Computed values

* O5 Ta1 V1 (I4mm): PBEsol a 5.084 Å, c 9.159 Å, volumetric mass density 4.374 g/cm^3, mean nearest-neighbour distance 1.796 Å
* HfTi7Si8 (Pmmm), -0.8% uniaxial strain along [010]: PBEsol a 3.653 Å, cell parameter along the b axis 7.553 Å, c 8.384 Å, volumetric mass density 5.299 g/cm^3, mean nearest-neighbour distance 2.617 Å, shortest Si nearest-neighbour distance 2.579 Å
* ScBa2NbO6 (P4/mmm), +1.5% biaxial strain in the (001) plane: PBEsol a 4.160 Å, c 8.200 Å, volumetric mass density 5.949 g/cm^3, mean nearest-neighbour distance 2.181 Å, shortest Nb nearest-neighbour distance 1.927 Å, longest center-to-vertex distance in the Nb coordination polyhedron 2.080 Å
* IrNiCu4Ga4 (P4mm), -0.75% uniaxial strain along [001]: PBEsol a 3.049 Å, c 13.79 Å, volumetric mass density 10.16 g/cm^3, mean nearest-neighbour distance 2.535 Å, shortest Ga nearest-neighbour distance 2.496 Å, longest center-to-vertex distance in the Ga coordination polyhedron 3.049 Å
* Cd2 Hg1 Mg2 Te6 Zn1 (C2), -1% biaxial strain in the (100) plane: r2SCAN a 6.541 Å, cell parameter along the b axis 19.13 Å, c 6.396 Å, volumetric mass density 5.415 g/cm^3, mean nearest-neighbour distance 2.744 Å, shortest Cd nearest-neighbour distance 2.818 Å
* ordered In0.25Ga0.25Sc0.5N (R3m), +1.5% biaxial strain in the (0001) plane: PBE a 3.488 Å, c 33.22 Å, volumetric mass density 4.705 g/cm^3, mean nearest-neighbour distance 2.078 Å, shortest Ga nearest-neighbour distance 1.951 Å, longest center-to-vertex distance in the Ga coordination polyhedron 2.098 Å
* ordered AlP0.8As0.2 (I-4): PBEsol a 8.714 Å, c 5.512 Å, volumetric mass density 2.648 g/cm^3, mean nearest-neighbour distance 2.377 Å, shortest P nearest-neighbour distance 2.369 Å, longest center-to-vertex distance in the P coordination polyhedron 2.374 Å
* Cu3 In1 O7 Sr2 (Pmmm), +1% uniaxial strain along [001]: PBE a 3.657 Å, cell parameter along the b axis 3.880 Å, c 11.66 Å, volumetric mass density 5.946 g/cm^3, mean nearest-neighbour distance 2.055 Å, shortest In nearest-neighbour distance 2.331 Å
* As1 B3 Sb2 (Imm2), -1.5% biaxial strain in the (001) plane: PBEsol a 3.538 Å, cell parameter along the b axis 10.62 Å, c 5.134 Å, volumetric mass density 6.042 g/cm^3, mean nearest-neighbour distance 2.121 Å, shortest B nearest-neighbour distance 2.051 Å
* D8₈ Mn5Si3: PBE a 6.901 Å, c 4.794 Å, volumetric mass density 6.029 g/cm^3, mean nearest-neighbour distance 2.395 Å [measured: a = 6.912, c = 4.812 Å, density = 6.01 g/cm³ (hexagonal)]
* ordered W0.5Mo0.5S1.5Se0.5 (P3m1), -1.2% biaxial strain in the (0001) plane: r2SCAN+D3(BJ) a 3.161 Å, c 12.60 Å, volumetric mass density 6.931 g/cm^3, mean nearest-neighbour distance 2.416 Å, shortest S nearest-neighbour distance 2.390 Å, longest center-to-vertex distance in the S coordination polyhedron 2.404 Å
* rock-salt yttrium monosulfide, at 4.5 GPa: PBEsol a 5.386 Å, volumetric mass density 5.143 g/cm^3, mean nearest-neighbour distance 2.693 Å, shortest S nearest-neighbour distance 2.693 Å, longest center-to-vertex distance in the S coordination polyhedron 2.693 Å, volume change -3.914 % [measured: YS (Fm-3m) at ambient pressure: density = 4.83 g/cm³; YS (NaCl type, Fm-3m) at ambient pressure: a = 5.466 Å]